Relaxed structures from a DFT study of N on O's site near the interface of amorphous HfO2 on amorphous InGaZn4O7

They can include metastable forms and reference structures, such as a clean host or a free molecule. Learned potentials proposed many of the starting structures, and made any amorphous part.

A periodic cell (Ga11Hf40In11NO156Zn44, net moment 1 μB), relaxed in r2SCAN:
263
Lattice="11 0 0 0 11 0 0 0 26.5684" pbc="T T T"
O 4.419 8.616 0.096
O 2.981 6.459 0.629
O 10.966 7.103 0.578
In 1.527 2.551 0.83
O 6.784 8.969 0.919
O 9.71 9.5 0.904
Zn 0.116 10.827 1.024
Zn 7.343 7.111 1.121
O 1.897 10.001 1.238
O 6.181 5.552 1.319
Zn 5.908 1.808 1.428
Zn 2.876 8.375 1.387
O 1.318 4.496 1.46
O 5.216 10.98 1.54
In 7.98 10.52 1.606
O 10.871 1.59 2.029
Zn 4.427 6.011 1.96
Zn 3.341 0.066 2.071
Zn 10.167 7.93 2.189
O 7.804 1.454 2.326
O 2.646 1.858 2.459
Zn 5.54 9.141 2.506
O 5.409 3.249 2.594
O 8.911 4.134 2.68
Zn 6.936 4.371 2.697
Ga 9.31 2.369 2.777
O 8.426 7.261 2.792
O 4.217 7.814 2.84
Zn 1.471 5.185 3.212
O 3.454 5.43 3.605
O 7.044 9.954 3.59
Zn 0.996 1.843 3.701
In 3.739 3.219 3.737
O 0.118 6.514 3.655
O 10.271 9.184 3.912
O 3.97 10.588 3.96
In 9.048 5.716 4.127
Zn 5.77 0.245 4.357
O 1.721 3.531 4.428
O 9.963 1.885 4.521
Zn 8.212 8.699 4.466
O 7.096 4.885 4.625
Ga 3.623 7.063 4.581
O 2.192 8.366 4.559
Zn 10.143 10.951 4.721
Ga 0.408 7.961 4.772
O 5.024 2.063 5.032
O 1.277 0.31 5.081
Ga 2.747 10.045 5.152
Zn 6.368 3.364 5.467
O 8.278 7.204 5.676
O 5.059 7.397 5.681
Zn 1.052 4.697 5.911
O 10.054 4.968 5.864
Zn 9.566 3.075 6.104
Zn 6.527 6.15 6.091
O 8.898 10.394 6.102
O 2.381 6.102 6.262
O 6.011 10.85 6.364
Ga 1.188 1.362 6.632
O 0.096 7.944 6.576
O 7.771 2.426 6.727
Zn 5.373 8.99 6.734
Zn 4.681 1.302 6.767
Ga 7.689 0.507 6.928
O 0.47 3.008 6.921
O 5.355 4.515 6.87
O 3.309 9.51 6.866
In 9.471 6.582 7.328
O 2.857 1.143 7.393
Zn 10.205 9.576 7.369
Zn 3.713 5.307 7.471
Zn 1.994 7.666 7.548
O 0.103 0.315 7.699
O 7.635 5.532 7.967
O 6.355 8.349 8.336
In 6.592 3.66 8.408
O 5.241 2.025 8.496
Ga 2.677 10.471 8.455
O 7.705 0.276 8.742
Zn 0.656 3.896 8.715
O 10.699 5.579 8.726
O 3.504 6.91 8.835
O 9.411 8.399 8.75
O 1.469 9.103 8.823
O 2.619 4.158 8.877
Zn 3.327 2.369 9.202
Ga 0.249 0.939 9.437
Zn 4.647 8.368 9.445
Zn 5.758 0.557 9.625
In 6.746 6.469 9.601
O 4.209 10.263 9.582
O 2.053 0.787 9.824
O 10.69 2.611 9.811
In 7.717 9.354 9.797
O 5.359 4.901 10.021
In 10.963 8.957 10.31
Zn 8.285 1.359 10.425
O 7.381 3.124 10.395
In 3.305 5.521 10.441
O 10.113 10.894 10.383
Ga 10.296 5.926 10.461
O 6.068 8.011 10.85
O 8.443 6.13 10.87
O 4.088 2.106 11.031
O 0.558 7.119 11.058
O 6.918 10.996 11.095
Zn 5.588 3.363 11.357
O 8.956 8.878 11.496
In 3.338 10.994 11.522
Zn 8.427 4.273 11.624
O 10.428 4.56 11.715
Zn 10.778 2.635 11.773
O 1.593 9.801 11.908
O 2.3 4.602 12.066
O 3.728 6.906 12.078
Zn 2.08 7.963 12.16
O 9.092 1.606 12.294
Zn 9.427 10.635 12.253
Zn 2.752 2.673 12.388
Zn 8.316 7.396 12.539
Ga 5.181 7.961 12.574
O 4.727 9.753 12.574
Zn 6.396 10.789 12.948
O 1.028 1.822 12.966
Zn 0.575 5.454 13.06
O 5.15 4.02 13.156
O 6.566 7.037 13.407
O 3.72 0.949 13.451
O 8.184 4.107 13.545
Zn 3.487 5.121 13.611
Zn 1.056 10.872 13.688
O 6.548 1.624 13.784
O 1.407 7.121 13.76
Ga 8.281 2.277 13.869
O 9.568 6.666 13.86
O 10.224 9.975 13.882
Zn 6.487 5.097 13.959
Zn 10.76 8.122 14.329
O 7.185 9.597 14.286
O 2.956 3.214 14.38
O 10.942 4.267 14.616
Zn 4.09 10.273 14.592
Hf 4.811 2.245 14.676
O 4.541 8.217 14.704
O 2.196 9.732 14.865
Hf 1.145 2.694 14.984
O 9.334 1.526 15.181
Hf 9.283 5.253 15.313
O 3.115 5.761 15.434
Hf 2.599 7.72 15.398
Hf 8.767 10.316 15.391
Hf 6.529 7.852 15.528
O 0.999 0.862 15.615
O 7.267 5.895 15.594
O 4.773 0.692 16.012
O 5.1 3.772 16.035
O 0.668 7.931 16.142
O 8.486 8.339 16.115
O 8.199 3.752 16.207
O 7.549 0.459 16.549
O 10.277 9.982 16.642
O 1.851 3.31 16.805
Hf 1.335 10.266 16.866
O 5.386 6.574 17.003
O 5.891 9.105 17.021
Hf 3.391 4.648 17.127
O 9.817 6.01 17.084
Hf 8.745 2.071 17.216
O 2.928 8.773 17.161
Hf 6.611 4.718 17.359
Hf 10.142 8 17.477
Hf 5.846 0.075 17.668
O 1.958 0.673 18.113
O 10.256 3.505 18.054
Hf 4.482 7.928 18.182
O 10.16 1.017 18.293
O 7.25 2.861 18.316
O 2.985 6.241 18.336
Hf 0.914 2.29 18.508
O 4.898 4.283 18.495
O 0.418 9.329 18.641
O 7.696 5.819 18.713
O 8.792 8.659 18.92
O 7.482 0.278 19.015
O 4.695 9.894 18.968
O 5.094 1.496 19.205
O 2.315 3.807 19.208
Hf 9.579 5.113 19.164
O 0.234 6.751 19.246
Hf 9.345 10.608 19.582
O 5.634 7.424 19.829
Hf 4.194 3.238 20.078
Hf 1.821 5.661 20.09
Hf 7.207 1.998 20.304
Hf 7.665 7.689 20.281
O 8.644 3.643 20.372
Hf 1.084 8.803 20.411
O 0.621 2.005 20.506
Hf 4.36 10.982 20.575
O 10.933 4.668 20.749
O 2.724 7.548 20.661
O 2.403 10.307 20.736
O 8.976 1.135 20.84
O 8.962 6.39 20.931
O 5.902 3.423 21.102
O 10.865 10.347 21.054
O 3.34 1.69 21.175
O 3.546 4.952 21.224
O 8.322 9.524 21.271
O 6.16 0.536 21.438
Hf 10.004 2.756 21.569
Hf 4.699 7.364 21.675
Hf 1.579 0.804 21.894
O 4.75 9.433 21.873
O 10.984 7.918 22.02
O 6.729 7.96 22.158
O 1.407 5.871 22.336
Hf 10.197 5.899 22.463
O 5.744 5.876 22.642
O 7.865 2.539 22.675
Hf 6.638 10.023 22.678
O 1.696 3.093 22.881
Hf 9.946 9.862 22.893
O 10.815 1.18 22.95
Hf 6.533 4.06 22.972
Hf 2.889 4.552 23.141
O 1.371 9.684 23.148
O 10.304 3.946 23.218
O 8.278 5.477 23.444
O 3.607 7.384 23.377
Hf 1.565 7.645 23.472
O 4.619 3.457 23.61
O 8.309 10.876 23.558
O 2.43 0.875 23.817
O 8.9 8.221 23.764
Hf 7.125 7.076 24.091
O 5.744 0.609 24.244
Hf 0.489 2.464 24.515
O 10.979 6.724 24.501
O 6.122 8.91 24.493
Hf 7.76 1.495 24.642
O 2.463 5.693 24.798
Hf 4.081 1.866 24.863
Zn 9.122 4.152 24.904
N 10.765 9.823 24.889
O 7.172 3.565 24.974
O 9.534 2.103 25.148
Hf 1.857 10.409 25.149
O 5.624 6.104 25.244
O 2.148 8.369 25.304
O 2.398 2.973 25.495
Hf 3.939 7.149 25.453
O 10.978 4.133 25.738
Hf 9.858 8.066 25.669
O 3.72 0.076 25.859
O 8.176 7.002 25.921
O 0.85 0.978 26.094
Hf 5.598 10.188 26.057
O 7.31 0.396 26.324
Zn 5.916 4.402 26.272
O 5.085 2.629 26.403
Hf 1.112 5.659 26.382

A periodic cell (Ga11Hf40In11NO156Zn44, net moment 1 μB), relaxed in r2SCAN:
263
Lattice="11 0 0 0 11 0 0 0 26.5684" pbc="T T T"
O 4.489 8.581 0.023
O 3.008 6.439 0.637
O 10.962 7.117 0.582
O 9.608 9.573 0.707
In 1.386 2.533 0.905
O 6.776 8.968 0.968
O 2.077 9.965 0.998
Zn 7.36 7.12 1.127
O 6.187 5.569 1.296
Zn 2.975 8.355 1.38
Zn 5.865 1.844 1.471
O 1.327 4.522 1.484
O 5.244 10.995 1.522
In 7.947 10.529 1.687
Zn 3.327 0.071 2.024
Zn 4.422 5.941 1.981
O 10.773 1.783 2.059
Zn 10.175 8.083 2.135
O 7.735 1.494 2.34
O 2.604 1.828 2.482
O 5.298 3.333 2.548
Zn 5.527 9.158 2.54
O 8.823 4.199 2.689
Zn 6.865 4.402 2.725
Ga 9.236 2.44 2.811
O 8.458 7.342 2.773
O 4.247 7.785 2.839
Zn 1.441 5.197 3.241
O 3.423 5.435 3.636
O 7.027 9.977 3.629
Zn 0.912 1.851 3.681
In 3.669 3.205 3.747
O 0.099 6.517 3.677
O 10.271 9.21 3.886
O 3.965 10.57 3.924
In 9.021 5.772 4.114
Zn 5.741 0.272 4.365
O 1.671 3.526 4.446
O 2.184 8.376 4.544
Zn 8.217 8.742 4.508
O 9.866 1.895 4.559
O 7.051 4.924 4.64
Ga 3.617 7.077 4.573
Zn 10.123 10.974 4.697
Ga 0.397 7.973 4.758
O 5.005 2.081 5.02
O 1.255 0.326 5.075
Ga 2.728 10.064 5.129
Zn 6.333 3.396 5.481
O 8.253 7.226 5.682
O 5.03 7.411 5.699
Zn 1.006 4.708 5.918
O 10.009 4.985 5.865
Zn 9.524 3.097 6.118
Zn 6.502 6.172 6.114
O 8.875 10.392 6.086
O 2.336 6.103 6.294
O 5.989 10.869 6.368
Ga 1.163 1.38 6.623
O 0.071 7.963 6.561
O 7.729 2.44 6.745
Zn 5.346 9.01 6.741
Zn 4.659 1.325 6.766
O 3.297 9.546 6.847
Ga 7.673 0.516 6.92
O 0.431 3.017 6.934
O 5.325 4.518 6.89
In 9.454 6.589 7.327
O 2.833 1.169 7.391
Zn 10.187 9.587 7.358
Zn 3.68 5.306 7.478
Zn 1.959 7.654 7.556
O 0.094 0.315 7.694
O 7.614 5.54 7.97
O 6.34 8.355 8.337
In 6.574 3.659 8.416
Ga 2.663 10.478 8.441
O 5.222 2.025 8.503
O 7.702 0.275 8.735
Zn 0.635 3.896 8.723
O 10.681 5.584 8.73
O 9.402 8.402 8.744
O 3.489 6.905 8.85
O 1.466 9.098 8.817
O 2.597 4.154 8.894
Zn 3.309 2.365 9.209
Ga 0.238 0.934 9.433
Zn 4.633 8.364 9.444
Zn 5.751 0.547 9.611
In 6.734 6.463 9.613
O 4.197 10.26 9.573
O 2.041 0.778 9.823
O 10.673 2.603 9.819
In 7.71 9.349 9.791
O 5.35 4.892 10.035
In 10.958 8.947 10.299
Zn 8.278 1.353 10.423
O 7.374 3.117 10.402
In 3.296 5.511 10.45
O 10.108 10.881 10.379
Ga 10.285 5.92 10.47
O 8.433 6.118 10.88
O 6.053 8.002 10.854
O 4.075 2.094 11.037
O 0.549 7.115 11.063
O 6.907 10.988 11.086
Zn 5.58 3.346 11.359
O 8.943 8.866 11.493
In 3.337 10.981 11.517
Zn 8.422 4.261 11.634
O 10.425 4.55 11.721
Zn 10.776 2.623 11.779
O 1.594 9.79 11.912
O 2.295 4.585 12.078
O 3.72 6.886 12.095
Zn 2.073 7.951 12.167
Zn 9.428 10.62 12.246
O 9.09 1.59 12.294
Zn 2.748 2.657 12.4
Zn 8.311 7.386 12.547
Ga 5.176 7.941 12.578
O 4.72 9.734 12.579
Zn 6.394 10.767 12.939
O 1.023 1.812 12.977
Zn 0.581 5.431 13.067
O 5.152 3.997 13.163
O 6.559 7.012 13.413
O 3.72 0.931 13.454
O 8.19 4.088 13.559
Zn 3.495 5.107 13.61
Zn 1.059 10.855 13.689
O 6.553 1.599 13.785
O 1.404 7.102 13.768
Ga 8.284 2.256 13.872
O 9.563 6.65 13.869
O 10.223 9.959 13.876
Zn 6.489 5.072 13.971
Zn 10.759 8.107 14.323
O 7.179 9.573 14.279
O 2.961 3.195 14.398
O 10.95 4.253 14.63
Zn 4.089 10.252 14.593
Hf 4.817 2.219 14.676
O 4.537 8.196 14.714
O 2.197 9.708 14.87
Hf 1.15 2.676 14.998
O 9.338 1.508 15.185
Hf 9.29 5.237 15.325
O 3.126 5.738 15.433
Hf 2.597 7.695 15.407
Hf 8.759 10.302 15.377
Hf 6.523 7.825 15.531
O 1.004 0.839 15.615
O 7.274 5.87 15.604
O 4.777 0.669 16.018
O 5.124 3.747 16.034
O 0.664 7.919 16.145
O 8.484 8.32 16.108
O 8.221 3.733 16.231
O 7.546 0.445 16.539
O 10.267 9.97 16.628
O 1.861 3.278 16.823
Hf 1.329 10.247 16.864
O 5.396 6.549 17.012
O 5.889 9.082 17.02
Hf 3.409 4.607 17.115
O 9.83 5.991 17.104
Hf 8.757 2.039 17.228
O 2.918 8.747 17.175
Hf 6.623 4.692 17.372
Hf 10.123 7.991 17.46
Hf 5.853 0.049 17.67
O 1.973 0.639 18.117
O 10.28 3.476 18.081
Hf 4.478 7.901 18.188
O 10.184 0.995 18.298
O 7.27 2.844 18.334
O 2.99 6.195 18.311
Hf 0.936 2.254 18.539
O 4.909 4.24 18.498
O 0.376 9.334 18.642
O 7.71 5.794 18.733
O 8.778 8.636 18.903
O 7.513 0.268 19
O 4.708 9.864 18.974
O 5.097 1.465 19.211
O 2.338 3.762 19.231
Hf 9.594 5.079 19.181
O 0.283 6.762 19.286
Hf 9.375 10.572 19.576
O 5.651 7.395 19.816
Hf 4.21 3.194 20.088
Hf 1.864 5.637 20.078
Hf 7.236 1.968 20.309
Hf 7.684 7.641 20.266
O 8.666 3.62 20.398
Hf 1.082 8.742 20.382
O 0.681 1.957 20.546
O 2.772 7.539 20.595
Hf 4.376 10.942 20.587
O 9.01 1.107 20.835
O 10.967 4.628 20.758
O 2.422 10.24 20.755
O 9.01 6.368 20.917
O 5.925 3.391 21.108
O 10.893 10.314 21.051
O 3.368 1.635 21.228
O 3.604 4.975 21.176
O 8.36 9.486 21.261
O 6.191 0.49 21.418
Hf 10.053 2.707 21.573
Hf 4.714 7.355 21.651
O 4.764 9.406 21.902
Hf 1.616 0.706 21.956
O 10.985 7.903 22.025
O 6.752 7.928 22.134
O 1.442 5.888 22.318
Hf 10.244 5.854 22.448
O 5.748 5.852 22.61
O 7.878 2.499 22.674
Hf 6.686 9.989 22.667
Hf 9.97 9.812 22.875
O 10.861 1.197 22.954
O 1.842 3.181 22.974
Hf 6.585 4.066 22.952
Hf 3.02 4.661 23.129
O 10.341 3.886 23.245
O 1.357 9.698 23.175
O 8.309 5.464 23.395
O 3.588 7.266 23.352
Hf 1.552 7.662 23.49
O 8.35 10.869 23.524
O 4.695 3.469 23.641
O 8.906 8.209 23.761
O 2.35 0.893 23.933
Hf 7.147 7.049 24.074
O 5.82 0.579 24.223
Hf 0.637 2.448 24.497
O 10.989 6.676 24.489
O 6.191 8.89 24.473
Hf 7.707 1.488 24.585
O 2.478 5.625 24.843
Hf 4.062 1.897 24.875
Zn 9.201 4.125 24.924
N 10.803 9.788 24.873
O 7.306 3.572 24.972
O 9.578 1.878 25.228
O 5.644 6.053 25.195
O 2.171 8.299 25.309
Hf 3.953 7.091 25.452
Hf 1.925 10.358 25.461
O 2.46 2.922 25.643
Hf 9.853 8.036 25.654
O 3.833 0.074 25.809
O 0.006 4.067 25.765
O 8.181 6.957 25.909
Hf 5.676 10.162 26.049
O 0.846 0.998 26.114
Zn 10.043 0.216 26.214
O 7.447 0.316 26.287
O 5.232 2.589 26.342
Zn 5.997 4.392 26.262
Hf 1.124 5.649 26.413

A periodic cell (Ga11Hf40In11NO156Zn44, charge +1), relaxed in r2SCAN:
263
Lattice="11 0 0 0 11 0 0 0 26.5684" pbc="T T T"
O 4.481 8.591 0.049
O 3.015 6.431 0.625
O 10.971 7.123 0.556
O 9.615 9.578 0.571
In 1.432 2.504 0.912
O 6.812 8.947 0.948
Zn 7.389 7.09 1.108
O 2.101 9.952 1.068
O 6.2 5.559 1.287
Zn 3.009 8.336 1.448
Zn 5.903 1.829 1.451
O 1.341 4.498 1.477
O 5.3 10.97 1.563
In 7.984 10.51 1.674
Zn 4.446 5.932 1.988
Zn 3.389 0.06 2.079
O 10.818 1.776 2.061
Zn 10.21 8.014 2.147
O 7.784 1.475 2.321
O 2.646 1.817 2.481
O 5.327 3.316 2.523
Zn 5.59 9.107 2.561
O 8.849 4.189 2.681
Zn 6.892 4.384 2.714
O 8.481 7.32 2.742
Ga 9.274 2.431 2.804
O 4.283 7.762 2.862
Zn 1.459 5.176 3.241
O 3.441 5.416 3.621
O 0.123 6.522 3.641
O 7.072 9.962 3.619
Zn 0.945 1.843 3.688
In 3.71 3.199 3.745
O 10.289 9.203 3.858
O 3.997 10.559 3.953
In 9.035 5.766 4.107
Zn 5.781 0.262 4.354
O 1.705 3.517 4.441
O 2.204 8.371 4.519
O 9.897 1.891 4.555
O 7.071 4.919 4.627
Ga 3.613 7.035 4.615
Zn 8.258 8.77 4.555
Ga 0.419 7.972 4.742
Zn 10.155 10.969 4.691
O 5.044 2.073 5.007
O 1.274 0.313 5.073
Ga 2.746 10.049 5.137
Zn 6.371 3.387 5.478
O 8.282 7.219 5.67
O 5.052 7.399 5.703
O 10.046 4.989 5.849
Zn 1.042 4.707 5.911
Zn 9.555 3.099 6.112
Zn 6.524 6.163 6.108
O 8.898 10.372 6.073
O 2.389 6.116 6.244
O 6.014 10.861 6.358
O 0.102 7.959 6.546
Ga 1.183 1.381 6.617
O 7.759 2.434 6.736
Zn 5.369 9.005 6.728
Zn 4.686 1.323 6.754
Ga 7.701 0.51 6.91
O 0.466 3.026 6.926
O 5.342 4.508 6.876
O 3.3 9.511 6.853
In 9.477 6.589 7.319
O 2.856 1.151 7.371
Zn 10.23 9.585 7.361
Zn 3.706 5.311 7.474
Zn 1.999 7.686 7.532
O 0.084 0.341 7.681
O 7.627 5.541 7.954
O 6.357 8.357 8.33
In 6.587 3.66 8.408
Ga 2.674 10.484 8.438
O 5.231 2.026 8.496
O 7.715 0.279 8.726
Zn 0.648 3.901 8.718
O 10.689 5.584 8.728
O 9.419 8.405 8.734
O 3.49 6.917 8.833
O 1.453 9.122 8.8
O 2.612 4.165 8.876
Zn 3.321 2.374 9.198
Ga 0.241 0.946 9.424
Zn 4.644 8.372 9.426
Zn 5.761 0.546 9.6
In 6.742 6.468 9.595
O 4.202 10.265 9.57
O 2.047 0.793 9.808
O 10.686 2.616 9.818
In 7.726 9.356 9.777
O 5.349 4.906 10.02
In 10.962 8.958 10.299
Zn 8.28 1.367 10.41
O 7.375 3.131 10.397
In 3.292 5.524 10.436
O 10.112 10.893 10.372
Ga 10.289 5.93 10.464
O 6.057 8.007 10.839
O 8.434 6.132 10.873
O 4.071 2.109 11.034
O 0.557 7.123 11.055
O 6.915 10.993 11.078
Zn 5.577 3.362 11.347
O 8.945 8.877 11.49
In 3.333 10.998 11.507
Zn 8.42 4.279 11.63
O 10.421 4.567 11.727
Zn 10.781 2.641 11.775
O 1.589 9.809 11.911
O 2.289 4.6 12.068
O 3.715 6.895 12.095
Zn 2.072 7.969 12.159
Zn 9.419 10.638 12.233
O 9.09 1.613 12.281
Zn 2.75 2.677 12.402
Zn 8.293 7.398 12.536
Ga 5.175 7.959 12.545
O 4.707 9.745 12.57
Zn 6.381 10.779 12.924
O 1.02 1.833 12.992
Zn 0.581 5.456 13.062
O 5.149 4.015 13.151
O 6.537 7.041 13.418
O 3.714 0.949 13.451
O 8.182 4.115 13.561
Zn 3.503 5.14 13.58
Zn 1.043 10.882 13.683
O 6.544 1.612 13.77
Ga 8.271 2.28 13.845
O 1.38 7.14 13.761
O 9.539 6.683 13.873
O 10.203 9.997 13.877
Zn 6.477 5.095 13.97
Zn 10.736 8.144 14.305
O 7.142 9.601 14.292
O 2.964 3.221 14.407
O 10.946 4.289 14.641
Zn 4.076 10.276 14.593
Hf 4.815 2.232 14.668
O 4.509 8.242 14.741
O 2.171 9.757 14.883
Hf 1.147 2.71 14.995
O 9.299 1.531 15.176
Hf 9.28 5.271 15.322
O 3.115 5.779 15.398
Hf 2.568 7.735 15.398
Hf 8.725 10.34 15.371
Hf 6.488 7.854 15.534
O 7.257 5.906 15.606
O 0.973 0.894 15.662
O 4.767 0.694 16.025
O 5.133 3.779 16.012
O 0.631 7.963 16.138
O 8.451 8.356 16.114
O 8.208 3.776 16.237
O 7.524 0.468 16.563
O 10.23 10.013 16.63
O 1.861 3.31 16.83
Hf 1.296 10.277 16.869
O 5.358 6.557 17.012
Hf 3.411 4.638 17.056
O 9.808 6.027 17.116
O 5.858 9.089 17.057
Hf 8.739 2.072 17.206
O 2.874 8.76 17.186
Hf 6.605 4.721 17.359
Hf 10.08 8.034 17.439
Hf 5.823 0.055 17.685
O 10.266 3.508 18.073
O 1.944 0.639 18.17
Hf 4.431 7.908 18.196
O 10.148 1.031 18.304
O 7.247 2.845 18.324
O 2.961 6.189 18.289
Hf 0.919 2.282 18.528
O 4.887 4.259 18.472
O 0.332 9.373 18.643
O 7.68 5.821 18.747
O 8.757 8.654 18.914
O 7.471 0.238 19.027
O 4.62 9.882 18.992
O 5.085 1.469 19.22
Hf 9.564 5.093 19.174
O 2.308 3.763 19.259
O 0.297 6.806 19.323
Hf 9.368 10.591 19.555
O 5.623 7.406 19.812
Hf 4.202 3.213 20.05
Hf 1.861 5.646 20.054
Hf 7.649 7.648 20.248
Hf 7.198 1.955 20.289
O 8.624 3.631 20.386
Hf 1.065 8.733 20.36
O 0.619 2.002 20.541
O 2.781 7.549 20.547
Hf 4.325 10.94 20.617
O 8.975 1.101 20.844
O 10.922 4.647 20.755
O 9.005 6.409 20.906
O 2.377 10.207 21.026
O 10.867 10.308 21.049
O 5.906 3.393 21.096
O 3.331 1.671 21.172
O 3.591 4.978 21.191
O 8.336 9.498 21.284
O 6.132 0.501 21.435
Hf 9.985 2.721 21.578
Hf 4.689 7.35 21.648
O 4.747 9.398 21.91
Hf 1.602 0.852 21.966
O 0.056 7.923 22.033
O 6.729 7.937 22.132
O 1.428 5.857 22.319
Hf 10.229 5.854 22.416
O 5.742 5.859 22.611
O 7.87 2.506 22.68
Hf 6.624 10.001 22.689
Hf 9.846 9.831 22.803
Hf 6.565 4.065 22.929
O 10.838 1.229 22.978
O 1.83 3.094 22.963
Hf 2.983 4.621 23.12
O 10.327 3.905 23.246
O 3.561 7.274 23.343
O 8.297 5.471 23.36
Hf 1.517 7.576 23.545
O 4.676 3.468 23.628
O 0.921 9.713 23.594
O 8.298 10.887 23.552
O 8.884 8.213 23.755
O 2.457 0.755 23.898
Hf 7.117 7.042 24.051
O 5.782 0.567 24.233
Hf 0.561 2.49 24.525
O 10.959 6.646 24.488
O 6.163 8.879 24.49
Hf 7.672 1.52 24.614
O 2.43 5.662 24.81
N 10.926 9.718 24.756
Hf 4.059 1.881 24.853
Zn 9.158 4.242 24.915
O 7.295 3.6 24.959
O 9.55 1.878 25.233
O 5.633 6.057 25.193
O 2.212 8.332 25.293
Hf 3.956 7.108 25.459
O 2.425 2.926 25.594
Hf 9.822 8.034 25.645
Hf 2 10.366 25.59
O 10.953 4.093 25.765
O 3.848 0.133 25.932
O 8.206 6.883 25.876
Zn 10.045 0.216 26.138
O 0.844 0.998 26.089
Hf 5.682 10.161 26.083
O 7.425 0.332 26.296
O 5.246 2.578 26.317
Zn 5.985 4.39 26.265
Hf 1.12 5.633 26.43
